Calculated properties

[PBEsol] lutetium scandium tantalum oxide LuScTa2O8 (C2, monoclinic), neutral tantalum vacancy (V_Ta) (site 1 of 2), 24-atom simulation cell: total magnetic moment per cell = 5 μB, largest atomic spin magnetic moment = 0.951 μB